At the r2SCAN+rVV10 level, CrLaOSe2(010) surface (C2/m, #12) (5.8 Å film) shows an electron affinity (EA) of 3.49 eV.
At the DFT-r2SCAN level, the (010) surface of Rb2LiVS4 (Fddd) (16.3 Å film) shows an electron affinity (EA) of 4.04 eV.
According to mTASK, CoPTe(001) surface (P2_13, #198) (5.8 Å film) has an electron affinity (EA) of 4.17 eV.
At the DFT-PBEsol level, CaO(10-11) surface (P6_3/mmc, #194) (8.3 Å film) shows an electron affinity (EA) of 2.87 eV. Experiment gives CaO (Fm-3m) an electron affinity of 0.8 eV (approximate).
According to DFT-HSE06, TlRbI2(11-20) surface (R3m, #160) (14.7 Å film) has an electron affinity (EA) of 1.97 eV.
At the DFT-r2SCAN level, the (10-10) surface of CaLa2ZrO6 (R-3) (5.2 Å film) shows an electron affinity (EA) of 1.58 eV.
According to DFT-HSE06, the (10-10) surface of Ra2SrPo3 (P-3m1) (17.4 Å film) has an electron affinity (EA) of 3.25 eV.
According to DFT-HSE06, HgNaSe(010) surface (C2/m, #12) (13.4 Å film) has an electron affinity (EA) of 2.82 eV.
According to SG4, the (100) surface of Ba2MgAsSb (Cmc21) (7.1 Å film) has an electron affinity (EA) of 2.98 eV.
According to DFT (LDA), Al2CaO4(010) surface (P2_1/m, #11) (9.4 Å film) has an electron affinity (EA) of 1.67 eV.
According to r2SCAN+D4, Be2CaN2(100) surface (I4/mcm, #140) (5.5 Å film) has an electron affinity (EA) of 2.65 eV.
According to DFT-r2SCAN, Sn2Se3(010) surface (Pnma, #62) (6.0 Å film) (remark: doubtful: the cells may differ in a second way, such as a distortion that only some of them made, so their differences needn't come from the stated change) has an electron affinity (EA) of 4.37 eV.